DFT results

Ag7In2Ga2Sn (space group Cmmm), Ag-site Cd (Cd(Ag)) (next to 8 Ag and 4 Sn), sublattice concentration 1/14 by LDA (remark: doubtful: it includes the strain energy of another functional's geometry) -> substitution energy 0.09 eV
La2Cu2O5 (space group Pbam), La-site W (W(La)), sublattice concentration 1/8 by HSE06 (remark: doubtful: the run may have ended in a false, metastable or unconverged electronic or spin state) -> substitution energy 2.52 eV